Computed values

PBEsol+SOC run on Co4Al3Si (Im-3m) (remark: doubtful: it includes the strain energy of another functional's geometry) finished: E_mix (ref. CoSi and CoAl, both Pm-3m) = -32.11 meV/atom